Calculated properties

MgZr2H6 (space group P-3m1), spin-orbit: if heavy | DFT (r2SCAN) | ρ(300 K) for 8 nm × 8 nm wire (r2SCAN, SOC-corrected where applicable): 28.4 μΩ-cm
GaAl4 (space group I4/m), spin-orbit: if heavy | DFT (r2SCAN) | ρ(300 K) for 8 nm × 8 nm wire (r2SCAN, SOC-corrected where applicable): 10.0 μΩ-cm
ZnCu6Pd (space group Fm-3m), spin-orbit: if heavy | DFT (r2SCAN) | ρ(300 K) for 8 nm × 8 nm wire (r2SCAN, SOC-corrected where applicable): 19.6 μΩ-cm
LiY2MgZrN4 (space group R3m), spin-orbit: if heavy | DFT (r2SCAN) | ρ(300 K) for 8 nm × 8 nm wire (r2SCAN, SOC-corrected where applicable): 49.3 μΩ-cm